First-principles data

the mean of r2SCAN and BEEF-vdW predicts that O2 on V(110) with 3/8 ML of preadsorbed O away from the pair has a dissociation barrier of O2 of 0.00 eV, an O2 adsorption energy (dissociative) of -8.92 eV and a surface work function (WF) before interaction with the incident O2 of 4.99 eV.
kinetic Monte Carlo on r2SCAN (VASP, runs: 64) gives O on Zr(0001) exposed to 181 L O2 at 300 K an oxygen surface coverage of 0.88 ML.